## Rh2InSi (space group P4/mmm)
BEEF-vdW results
average DOS within approximately ±0.4 eV of the Fermi level: 0.333 states/eV per atom

## Ti$_{2}$MoPd (space group Fm$\bar{3}$m), neutral Pd monovacancy (V$_{Pd}$), 32 atoms/cell
mBEEF results
average DOS within approximately ±0.4 eV of the Fermi level: 0.590 states/eV per atom

## Ge$_{3}$Si$_{2}$C (space group I$\bar{4}$m2), neutral Si monovacancy (V$_{Si}$), 54 atoms/cell
PBEsol results
average DOS within approximately ±0.4 eV of the Fermi level: 0.130 states/eV per atom

## La$_{3}$Pd$_{3}$Ag$_{3}$Al$_{5}$Ga (space group Cm), two dopants in close proximity
r²SCAN results
average DOS within approximately ±0.4 eV of the Fermi level: 0.606 states/eV per atom
pair association energy (negative favors association): 0.010 eV

## Sr$_{2}$ScPt$_{4}$Zn$_{3}$ (space group P$\bar{4}$m2)
r²SCAN results
average DOS within approximately ±0.4 eV of the Fermi level: 0.412 states/eV per atom

## CaMg$_{2}$Au$_{2}$ (space group I4/mmm), Li at the Mg position (Li$_{Mg}$), 1 in every 10 substituted
r²SCAN-L results
average DOS within approximately ±0.4 eV of the Fermi level: 0.429 states/eV per atom

## SrNi$_{2}$Ge (space group P6$_{3}$/mmc), neutral Ge-on-Ni antisite (Ge$_{Ni}$), 32 atoms/cell
PBEsol results
average DOS within approximately ±0.4 eV of the Fermi level: 0.594 states/eV per atom

## Ni$_{6}$Ga$_{8}$Al (space group R$\bar{3}$), Ge at the Ga position (Ge$_{Ga}$) (6-fold site), 1 in every 16 substituted
r²SCAN results
average DOS within approximately ±0.4 eV of the Fermi level: 0.262 states/eV per atom

## Ta$_{3}$W (space group P4/mmm), Hf at the W position (Hf$_{W}$), 1 in every 8 substituted
rVV10 results
average DOS within approximately ±0.4 eV of the Fermi level: 1.121 states/eV per atom

## LaAgGa$_{6}$ (space group P4/mmm), neutral Ag monovacancy (V$_{Ag}$), 32 atoms/cell
r²SCAN-L results
average DOS within approximately ±0.4 eV of the Fermi level: 0.298 states/eV per atom

## CdSn$_{7}$O$_{8}$ (space group P4mm), Sb at the Sn position (Sb$_{Sn}$) (site 1 of 7), 1 in every 14 substituted
r²SCAN+rVV10 results
average DOS within approximately ±0.4 eV of the Fermi level: 0.137 states/eV per atom

## BaLaPd$_{2}$Sb$_{2}$ (space group P$\bar{3}$m1), P at the Sb position (P$_{Sb}$), 1 in every 8 substituted
HSE06 results
remark: doubtful
average DOS within approximately ±0.4 eV of the Fermi level: 0.276 states/eV per atom

## BaAu$_{12}$ (space group C2/m)
r²SCAN+D3(BJ)-ATM+SOC results
average DOS within approximately ±0.4 eV of the Fermi level: 0.246 states/eV per atom

## Cs$_{2}$NbCl$_{4}$I$_{2}$ (space group I4/mmm), neutral Nb monovacancy (V$_{Nb}$), 36 atoms/cell
r²SCAN+SOC results
average DOS within approximately ±0.4 eV of the Fermi level: 0.520 states/eV per atom

## BaIrNiZn (space group R3m), Au substituting for Zn, 1 in 8
r²SCAN+rVV10 results
average DOS within approximately ±0.4 eV of the Fermi level: 0.617 states/eV per atom

## Hf3B2 (space group P4/mbm)
HISS results
average DOS within approximately ±0.4 eV of the Fermi level: 0.662 states/eV per atom